Computed values

Formula; Case; Method; Cd–Te distance to the leaving group [Å]
first intermediate in the aqueous oxidation of the Cd-Te bond of Cd(OH)(H2O)2-TeH (a cluster model of CdTe) by Br2; "3 further explicit waters, etchant at 1 mol/L, multistep oxidation; at this point: with the bond whole and no new group other than water on the metal"; B3LYP-D4/C-PCM; 2.820